| compound | symmetry | case | method | remark | result |
|---|---|---|---|---|---|
| Nb<sub>2</sub>CAs MAX phase | P6<sub>3</sub>/mmc | - | r²SCAN | - | density of states within about 0.2 eV of the Fermi energy 0.331 states/eV per atom |
| L12 Au3Ni | Pm-3m | - | GGA-PBEsol | doubtful | mean atomic volume 15.4 Å^3/atom |
| monoclinic Al<sub>6</sub>PAs<sub>5</sub> | Pm | ε<sub>biax</sub> = -1.5% in the (001) plane | GGA-PBE | - | electron effective mass 0.31 m0 |
| monoclinic Mo<sub>4</sub>HfN<sub>5</sub> | C2/m | - | SevenNet-l3i5 (machine-learned potential) | - | ΔE<sub>f</sub> -0.56 eV/atom |